First-principles data

rhombohedral Sr₄Te₃ (space group R3̄m)
functional: r2SCAN+rVV10
magnetic moment: 0.00 μ_B/atom

monoclinic Tl₂InCr₂NbSe₈ (space group C2/m)
functional: r2SCAN meta-GGA
calculated E_g: 0.42 eV

Ag16In7Ga8MoTe16Se16 (space group P2)
functional: r2SCAN+rVV10
remark: the magnetic order is undecided
maximum magnetic moment on an individual atom: 0.67 μB
spontaneous magnetization: 0.01 T
energy gain of the FM state over the most stable alternative spin configuration: 0.0 meV per magnetic atom

trigonal Hf₃Pd₂CuInSn₂(101̄2) (space group P3m1)
functional: r2SCAN meta-GGA
remark: may be polar
surface energy σ: 1.77 J/m^2

orthorhombic Li₂B₃C₂N (space group Cmcm)
functional: r2SCAN meta-GGA
compression modulus: 147 GPa

Co2HfSi (space group Pnma)
functional: r2SCAN meta-GGA
calculated density: 10.17 g/cc
formation energy with respect to competing phases: 109 meV per atom
energy of cohesion: 5.65 eV per atom
density of states at the Fermi level: 0.62 per eV per atom

Cd15SnTe16 (space group I-43m)
functional: r2SCAN meta-GGA
magnetic moment: 0.00 μ_B/atom

monoclinic SnSb₂O₆(OH)₂ (space group C2/m)
functional: r2SCAN+rVV10
magnetic moment: 0.00 μ_B/atom

trigonal Ta₂N (tantalum heminitride) (space group P3̄m1), non-spin-polarized
functional: r2SCAN meta-GGA
ΔE_f: -0.91 eV per atom
lab value: Ta2N (phase not stated): formation enthalpy -65 kcal/mol, or -0.94 eV/atom (298 K)

Hg3Sb2O2F12 (space group R-3m)
functional: HSE06 hybrid DFT
calculated E_g (direct): 2.55 eV
calculated E_g^SOC: 2.53 eV

trigonal B₁₄As₃P₁₁ (space group P3m1)
functional: r2SCAN+rVV10
calculated density: 3.53 g/cc
formation energy with respect to competing phases: 32 meV per atom
energy of cohesion: 5.26 eV per atom

TiAl3-type HfGa₃(110)
functional: r2SCAN meta-GGA
WF: 4.21 eV

HfSn2 (space group Fddd)
functional: r2SCAN meta-GGA
ΔE_f: -0.17 eV per atom

orthorhombic BeSc₂Te₄ (space group Pnma)
functional: HSE06 with spin-orbit coupling
calculated E_g: 0.90 eV

orthorhombic K₂BaAu₄ (space group Immm)
functional: r2SCAN meta-GGA
shear modulus: 10 GPa
tensile modulus: 27 GPa

orthorhombic Rb₂SnO₃ (rubidium stannate) (space group Cmcm)
functional: HSE06 hybrid DFT
mean atomic volume: 19.3 Å³/atom

hexagonal Sc₃Mo₈N₁₆(0001) (space group P6₃/mmc)
functional: r2SCAN meta-GGA
WF: 7.17 eV

orthorhombic Sb₂SeS₂ (space group Pnma)
functional: r2SCAN+rVV10
mean atomic volume: 25.7 Å³/atom

hexagonal KNbO₂ (space group P6̄m2)
functional: r2SCAN meta-GGA
calculated density: 5.40 g/cc
formation energy with respect to competing phases: 18 meV per atom
energy of cohesion: 5.57 eV per atom

rhombohedral ScBO (space group R3̄m)
functional: r2SCAN meta-GGA
mean atomic volume: 10.9 Å³/atom

tetragonal ordered MgSe₀.₅S₀.₅ (space group P4̄m2)
functional: r2SCAN meta-GGA
ΔE_f: -1.55 eV per atom

triclinic Ag₁₆ZnIn₁₅Se₁₆S₁₅At (space group P1)
functional: HSEsol
mean atomic volume: 25.6 Å³/atom

cubic TaCoSi(111) (space group F4̄3m), non-spin-polarized
functional: r2SCAN meta-GGA
remark: may be polar
surface energy σ: 2.74 J/m^2

trigonal NdPmF₆ (space group P321)
functional: HSE06 hybrid DFT
remark: 4f levels left out
calculated E_g (direct): 10.04 eV